Compound, System, Theory, Remark, System potential energy measured from that of the unperturbed target and the free projectile [eV]
Si(111) functionalized with CH₃ at one per top Si atom, "one impact of a neutral 50 eV Ar atom, incident along the normal, on a line that passes 1.03 Å from H 2.3 Å above the top and 1.30 Å from H 2.3 Å above the top, slab at 0 K, at the moment of the greatest force on the projectile", r2SCAN, "not checked against measurements; one trajectory, not a mean", 28.33